Computed values

When vacancy-ordered double perovskite Cs₂SnCl₆ (Fm3̄m) (ε_biax = +1% in the (001) plane) is calculated with PBEsol, the energy difference ΔE with respect to the unstrained lattice is 0.365 meV atom⁻¹ and the mean in-plane stress (negative in compression) is 0.182 GPa. We ran PBEsol on BaSrHgAs2 (P3m1) (+1.5% uniaxial strain along [1-100]) and found that its energy difference ΔE with respect to the unstrained lattice is 0.859 meV atom⁻¹ and its applied uniaxial stress (σ > 0 for tension) is 0.636 GPa.